{"formula": "amorphous form of InGaZnO₄", "case": "O atom (neighbours Ga at 1.87 Å (which has 4 O), Ga at 1.96 Å (5 O), Ga at 2.02 Å (6 O), In at 2.21 Å (6 O)), no defects, quench #4", "xc": "r2SCAN ΔSCF", "remark": "not checked against measurements; a learned potential made the glass", "O 1s XPS binding energy shift vs. the mean over O atoms in the defect-free film [eV]": -0.12}